Q: What does r2SCAN+rVV10 give for the reaction [C2H3O2]* + AlMe2(OiPr) → Me* + [C2H3O2]AlMe(OiPr) (AlMe2(OiPr) = isopropoxodimethylaluminium) at a full inhibitor layer of acetic acid (bound by AcOH + OH* → C2H3O2* + H2O; 3.4 per nm²) on a-SiO₂ with an OH site density of 4.1 sites/nm² (simulation cell cross-section 1.45 nm²) (remark: an unconfirmed saddle; one patch of a glass that a learned potential made; the slab has a lower form)?
A: The interatomic distance between the reacting aluminum and oxygen atoms at the transition state is 2.96 Å, the interatomic distance between the reacting carbon and silicon atoms at the transition state is 2.55 Å, the interatomic distance between the reacting aluminum and carbon atoms at the transition state is 2.00 Å and the interatomic distance between the reacting oxygen and silicon atoms at the transition state is 1.74 Å.